Computed values

When orthorhombic La2MgO4 (Pbcm) is calculated with r2SCAN meta-GGA, the calculated density is 6.01 g/cc, the energy above the convex hull of competing phases is 59 meV atom⁻¹ and the cohesive energy (E_coh) is 6.41 eV/atom.